First-principles data

Calculations on an O atom (bonded to 2 In and 1 Ga; 2.53 Å from the defect) at an O vacancy holding two H (charge +2; as one H on metal and a hydroxyl; the missing O was bonded to 2 Ga and 1 Zn; nearest metals Ga at 1.8 Å, Ga at 1.9 Å, Zn at 2.5 Å, Zn at 3.9 Å and Ga at 3.9 Å) in glassy InGaZnO4 with r2SCAN meta-GGA (remark: not checked against measurements; a learned potential made the glass; without the cell's charged background, about 0.2 eV higher per unit of positive charge; with the core hole its sign may differ) yield an initial-state O 1s binding-energy shift (relative to its element's mean in the defect-free film) of -0.22 eV and an initial-state O 1s binding-energy shift (relative to the same atom without the defect) of -0.03 eV.